Calculated properties

Task: estimate the DFT-PBEsol result for BaSn in Cmcm, no. 63.
Answer: mean Fermi velocity 3.167 10⁵ m/s and energy relative to the P63/mmc structure -227.4 meV/atom

Q: What does DFT (LDA) give for CsLiZnF6 in P-31c, no. 163?
A: The calculated band gap is 0.0 eV.

Q: What does DFT (r2SCAN) give for CSi3 in P-4m2?
A: The density is 2.726 g/cm³, the mean distance to the nearest neighbour is 2.090 Å, the lattice constant a is 3.450 Å, the lattice constant c is 9.852 Å and the mean distance from the C site to its 4 nearest neighbours is 1.993 Å.

Q: What does DFT-PBEsol give for TaMoAuAl5 in Pmm2?
A: The density of states within about 0.2 eV of the Fermi level is 0.307 states/eV per atom, the shear modulus (Hill average) is 92.48 GPa, the Young's modulus (Hill average) is 230.7 GPa, the Poisson's ratio (Hill average) is 0.247, the longitudinal speed of sound in a polycrystal is 5.795 km/s and the transverse speed of sound in a polycrystal is 3.359 km/s.

Q: What does hybrid DFT (HSE06) give for CrF6 in R-3, no. 148 (pressurized to 6 GPa)?
A: The calculated band gap is 3.0 eV.

Q: What does PET-MAD-S 1.6 (machine-learned potential) give for Ba2IrPtSe6 in Fm-3m, no. 225 (pressurized to 6 GPa)?
A: The volume is 24 Å³ per atom.

Task: estimate the PET-OMat-S (machine-learned potential) result for Ag2CuAu9 in C2/m, no. 12.
Answer: shear modulus (Hill average) 17.82 GPa, Young's modulus (Hill average) 51.01 GPa, Poisson's ratio (Hill average) 0.431, longitudinal speed of sound in a polycrystal 3.013 km/s, transverse speed of sound in a polycrystal 1.046 km/s and elastic Debye temperature 136.5 K

Q: What does DFT (r2SCAN) give for Hg2Zn5S7 in I-4m2, no. 119 ((001) in-plane biaxial strain of -1%)?
A: The mean electron mass is 0.18 electron masses.

Task: estimate the hybrid DFT (HSE06) result for LaSc2ZnN in P4/mmm, no. 123.
Answer: volume 20 Å³ per atom

Q: What does DFT (r2SCAN) give for RuPt6Ni in P4/mmm, no. 123 (lattice parameters set to RuIr6Ni values) (remark: doubtful)?
A: The net moment is 0.4 μB per atom.

Q: What does DFT (r2SCAN) give for FePt4Pd in P4/mmm (spins up-up-down) (remark: doubtful)?
A: The energy relative to the parallel start is 124.3 meV per Fe atom.

Q: What does PET-OMat-S (machine-learned potential) give for Pt3AuPd2Cu6 in I4mm, no. 107 ((100) in-plane biaxial strain of -1.5%)?
A: The energy relative to the unstrained cell is 3.991 meV/atom and the mean in-plane stress, positive in tension is -3.197 GPa.

Task: estimate the DFT (r2SCAN) result for Ta4FeCu3 in P4/mmm, no. 123.
Answer: volume 15 Å³ per atom

Task: estimate the HSE06+D3 result for C6H12N2PdS4 in P-1, no. 2 (pressurized to 3 GPa).
Answer: calculated band gap 3.2 eV

Task: estimate the rev-vdW-DF2 result for Ca2CN2H2 in P-3m1, no. 164.
Answer: elastic Debye temperature 388.9 K

Task: estimate the DFT-PBEsol result for HfPtMn in I4mm, no. 107.
Answer: bulk modulus 164 GPa

Task: estimate the PBEsol+DMFT result for IrCoNi2Si8 in R-3m, no. 166 (pressurized to 6 GPa).
Answer: largest lasting moment of a d shell in the paramagnet 0.027 μB, largest instantaneous moment of a d shell 1.264 μB and mass enhancement of the quasiparticles 1.033

Task: estimate the SevenNet-0 (machine-learned potential) result for MnFe5Pd2 in Pmmm, no. 47 ((001) in-plane biaxial strain of +1%) (remark: doubtful: it relaxed to a cell whose proportions differ from the given one's by over 8%).
Answer: energy relative to the unstrained cell 0.935 meV/atom and mean in-plane stress, positive in tension 1.191 GPa

Q: What does DFT (r2SCAN) give for Ti2MnFeIr2Al2 in P-4m2, no. 115?
A: The net moment is 0.1 μB per atom.

Task: estimate the EAM (force field) result for CoPtPdNi5 in P4/mmm, no. 123 (remark: without LO-TO splitting).
Answer: top optical phonon 294 cm⁻¹

Task: estimate the PET-OMat-S (machine-learned potential) result for Mg2Cd2ZnTe5 in Imm2, no. 44.
Answer: shear modulus (Hill average) 14.00 GPa, Young's modulus (Hill average) 37.17 GPa, Poisson's ratio (Hill average) 0.328, longitudinal speed of sound in a polycrystal 3.394 km/s, transverse speed of sound in a polycrystal 1.718 km/s and elastic Debye temperature 176.7 K

Q: What does vdW-DF3-opt1 give for Ti4CuAl in P4/mmm, no. 123 ((110) in-plane biaxial strain of +0.75%)?
A: The density of states within about 0.2 eV of the Fermi level is 0.924 states/eV per atom.

Q: What does DFT-PBEsol give for FeNbF6 in Fm-3m, no. 225 (opposite spins on successive (001) layers)?
A: The net moment is 0.0 μB per atom.

Task: estimate the DFT-PBEsol result for Zr2TiGe6 in C222, no. 21.
Answer: density of states within about 0.2 eV of the Fermi level 0.441 states/eV per atom, shear modulus (Hill average) 91.69 GPa, Young's modulus (Hill average) 220.9 GPa, Poisson's ratio (Hill average) 0.205, longitudinal speed of sound in a polycrystal 5.841 km/s and transverse speed of sound in a polycrystal 3.559 km/s

Q: What does MACE-MPA-0 (machine-learned potential) give for Fe7Ni in Pmmm (-2.25% biaxial strain in the (001) plane)?
A: The volume is 12 Å³ per atom.

Q: What does DFT (r2SCAN) give for CeLaCd3Pb3 in P-4m2, no. 115 ((100) in-plane biaxial strain of -2.4%)?
A: The lattice constant c is 9.340 Å, the density is 9.696 g/cm³, the mean distance to the nearest neighbour is 3.271 Å, the shortest distance from Pb to its first shell of neighbours is 3.263 Å, the longest distance from Pb to its first shell of neighbours is 3.433 Å and the strain normal to the (100) plane is 2.427 %.

Q: What does DFT (r2SCAN) give for TiCr2NbO8 in C222, no. 21?
A: The density is 4.506 g/cm³, the mean distance to the nearest neighbour is 1.928 Å, the lattice constant a is 5.381 Å, the lattice constant b is 9.507 Å, the lattice constant c is 5.370 Å and the mean distance from the Cr site to its 6 nearest neighbours is 1.949 Å.

Q: What does DFT-PBEsol give for HgScAlSe2Te2 in C2, no. 5?
A: The volume is 30 Å³ per atom.

Q: What does mBEEF give for Sr2OsRhO6 in R-3, no. 148?
A: The net moment is 0.3 μB per atom.

Q: What does DFT-PBEsol give for InGeP in P6_3mc, no. 186 ((11-20) in-plane biaxial strain of -3%) (remark: doubtful)?
A: The energy relative to the unstrained cell is 5.492 meV/atom.

Task: estimate the WC result for FeAu in Pm-3m, no. 221 (remark: not the ground state).
Answer: net moment 1.5 μB per atom

Task: estimate the DFT (r2SCAN) result for InGa3Al4As8 in C2 (at 4.5 GPa).
Answer: volume 22 Å³ per atom